Simulation summary

Q: What does transition-state theory on ωB97M-V//r²SCAN+rVV10 give for the etch step (*O)SiF3 + HF(g) + iPrOH(g) → *OH + CH3(CH(CH3)(OH))(g) + SiF4(g) (HF breaking the last Si-O back bond, with iPrOH as the proton's relay; once the site has reacted with 1 HF) on silanol-terminated alpha-quartz SiO2 (0001) surface, 9.7 OH nm⁻², all geminal (surface area of 1.44 nm² per cell) (remark: r2SCAN+rVV10 missed its lab check on barriers; the products lie above the transition state)?
A: The log10(k/s⁻¹) from the adsorbed state at 25 °C is -7.6, the log10(k/s⁻¹) from the adsorbed state at 250 °C is 0.2 and the log10(k/s⁻¹) from the adsorbed state at 600 °C is 4.5.